Simulation summary

* Hf5NbRu6 (Immm): r²SCAN heat of formation -0.8 eV atom⁻¹
* monoclinic GaCu₂Ca₂ (C2/c): HSE06 (remark: doubtful: it includes the strain energy of another functional's geometry) heat of formation -0.3 eV atom⁻¹